Q: What does r2SCAN+rVV10 give for a β-Ga2O3 film (C2/m phase, (-201) orientation, free-standing, 6 cation layers) (indexed using lattice parameters 12.2, 3.0 and 5.8 Å, 2×1 simulation cell, 4 H2O per 45 Å² added to each of the two surfaces) (remark: not checked against measurements)?
A: The surface excess stress parallel to the cell edge of length 6.08 Å (positive values indicate tension) is 0.38 N/m, the surface stress perpendicular to the 6.08 Å cell edge (tensile positive) is 0.07 N/m and the magnitude of the shear component of the surface stress along the 6.08 Å axis is 0.02 N/m.